{"formula": "Sr2AsI", "sg": "R-3m", "case": "-1.5% uniaxial strain along [1-100]", "xc": "GW (G₀W₀@r2SCAN)", "calculated smallest direct gap [eV]": 2.759}
{"formula": "Ra2AsI", "sg": "R-3m", "case": "-3% uniaxial strain along [11-20]", "xc": "PBEsol", "calculated smallest direct gap [eV]": 1.009}
{"formula": "O1-nickel dioxide", "case": "+1.6% [1-100] uniaxial strain, lateral dimensions fixed", "xc": "r2SCAN+D3(BJ)", "calculated smallest direct gap [eV]": 1.480}
{"formula": "monoclinic Al2 As4 Ba2 Sr1", "sg": "C2/m", "xc": "HSE06", "calculated smallest direct gap [eV]": 0.893}
{"formula": "LiMg2AlTe4", "sg": "I-42m", "case": "at 1.5 GPa", "xc": "HSE06", "calculated smallest direct gap [eV]": 3.237}
{"formula": "trigonal As2 Na2 Th1", "sg": "P-3m1", "xc": "HSE06", "calculated smallest direct gap [eV]": 2.091}
{"formula": "rhombohedral B2 S6 Sn1 Ti1", "sg": "R-3", "case": "under biaxial strain of -0.5% in the (0001) plane", "xc": "HSE06", "calculated smallest direct gap [eV]": 1.207, "strain-induced change in total energy [meV per atom]": 0.369, "average in-plane normal stress (+ tensile, − compressive) [GPa]": -0.585}
{"formula": "orthorhombic ordered Cd0.2Zn0.8Te", "sg": "Imm2", "xc": "mBJ", "calculated smallest direct gap [eV]": 2.207}
{"formula": "tetragonal O6 Sc2 Sr3", "sg": "I4/mmm", "xc": "HSE06", "calculated smallest direct gap [eV]": 4.046}
{"formula": "tetragonal Cr1 Lu2 O6", "sg": "I-42m", "xc": "HSE06", "calculated smallest direct gap [eV]": 3.845}
{"formula": "rhombohedral Al3 Ga4 In1 P8", "sg": "R3m", "xc": "HSE06", "calculated smallest direct gap [eV]": 2.135}
{"formula": "Sc2GaAlN4", "sg": "P4/mmm", "case": "at 7.5 GPa", "xc": "HSE06", "calculated smallest direct gap [eV]": 1.886}
{"formula": "rhombohedral Ca4 Cl1 H1 N2", "sg": "R-3m", "xc": "PBE0", "calculated smallest direct gap [eV]": 4.000, "modulus of rigidity (Hill average) [GPa]": 40.46, "isotropic Young's modulus in the Voigt–Reuss–Hill (VRH) scheme [GPa]": 98.51, "stiffness matrix element C11 [GPa]": 139.2, "stiffness matrix element C12 [GPa]": 36.68, "stiffness matrix element C13 [GPa]": 23.08}
{"formula": "triclinic Br3 I1 Nb2 O2", "sg": "P1", "case": "under uniaxial strain of +1% in the [010] direction", "xc": "HSE06+D3(BJ)", "calculated smallest direct gap [eV]": 1.957, "strain-induced change in total energy [meV per atom]": 0.752, "uniaxial tensile stress (negative in compression) [GPa]": 1.055}
{"formula": "trigonal Ca1 O6 Pt1 W1", "sg": "P312", "case": "fixed SrPtWO6 cell", "xc": "mBJ", "calculated smallest direct gap [eV]": 2.900}
{"formula": "monoclinic Ge1 Hf2 S4 Se2", "sg": "Cm", "xc": "r2SCAN+rVV10", "calculated smallest direct gap [eV]": 0.862}